DFT results

| Formula | Case | Method | Remark | Result |
|---|---|---|---|---|
| the reaction Ru(Me-amd)2(CO)2* → Ru(Me-amd)(CO)2* + Me-amd* on Ru(0001) precovered with 12.6 Si per nm² | 1.59 nm² cell, Me-amd: N,N'-dimethylacetamidinate | optB88-vdW//rev-vdW-DF2 | the same calculation in rev-vdW-DF2 missed its lab check on clean surfaces' barriers; the layer has a lower arrangement that the search missed; the surface itself rearranges; the search may have missed a lower arrangement of the layer; the path may rise further; only an estimate, as no saddle converged | ETS − E(gas-phase reactant) -1.12 eV |
| β-phase Si3N4 (0001) surface with areal densities of 6.0 NH2/nm² and 6.0 NH/nm² | band of the free N-H stretch of hydrogen-bonded NH2 bonded to Hf and Si (the lower in wavenumber of 2 such; one mode per cell) at the reacting site before the step N-H* + N-Hf(NH2)3* → (N)2Hf(NH2)2* + NH3 (earlier: HfCl4 binds at N-H and loses Cl as HCl, then NH3 replaces the grafted group's Cl with NH2, releasing HCl (three times)), 1.5 nm² per periodic cell | r²SCAN+rVV10 | not checked against measurements | surface-normal component of the infrared intensity per cell 3.7 km/mol |
| bare monoclinic HfO2(001) | F atom (bonded to C) of intact adsorbed CHF3, coverage 0.95 per nm² | r²SCAN ΔSCF on r²SCAN+rVV10 geometries | its lab check passed, but had no case like this; the surface is metastable, as it has a lower form; a bond of the surface opens | BE(F 1s) relative to E_vac of the surface prior to adsorption (single-line experimental calibration) 695.19 eV |
| In-Ga-Zn oxide (amorphous, 3:1:1 metal atomic ratio) | O atom (bonded to 2 In and 1 Zn; to 3 In and 1 Zn without the defect; 1.55 Å from the defect) at interstitial H (charge -1; as a hydroxyl; nearest metals Zn at 2.5 Å, In at 2.6 Å, In at 2.6 Å, Ga at 2.6 Å and In at 2.9 Å) | DFT (r2SCAN) | such values missed their lab check; a learned potential made the glass; metals trap two of the electrons, and in HSE06 such forms are almost never as stable as charge +1; includes a lasting rearrangement of the glass | ¹⁷O quadrupole coupling constant (C_Q) 3.54 MHz; asymmetry parameter η of the electric field gradient tensor 0.84 |